Simulation summary

zinc silicate phase II, substitutional antimony on the silicon site (SbSi), site fraction 1/4 by MACE-MPA-0+D3(BJ) (machine-learned potential) → substitution energy 5.62 eV
GaBP<sub>2</sub> in P3m1, no. 156, substitutional silicon on the gallium site (SiGa), site fraction 1/9 by GGA-PBEsol → substitution energy 0.59 eV
phenacite-type germanium nitride, substitutional selenium on the nitrogen site (SeN) (site 1 of 2), site fraction 1/16 by GGA-PBEsol (remark: doubtful) → substitution energy 3.50 eV
GeSi<sub>5</sub> in P-1, no. 2, substitutional carbon on the germanium site (CGe), site fraction 1/4 by GGA-PBEsol → substitution energy 1.60 eV
PdSi in P213, Ge substituting for Si, 1 in 16 by SevenNet-0 (machine-learned potential) → substitution energy 0.01 eV
MoW<sub>2</sub>GeSi<sub>5</sub> in P1, no. 1, substitutional aluminum on the germanium site (AlGe), site fraction 1/4 by GGA-PBEsol → substitution energy -0.50 eV
Nb<sub>3</sub>CN<sub>2</sub> in P-6m2, no. 187, substitutional molybdenum on the niobium site (MoNb) (next to 3 C and 3 N), site fraction 1/12 by PW91 (remark: doubtful: it includes the strain energy of another functional's geometry) → substitution energy 0.44 eV
ZrSSe in P1, no. 1, substitutional gallium on the zirconium site (GaZr) (next to 3 S and 3 Se), site fraction 1/12 by rVV10 → substitution energy 3.99 eV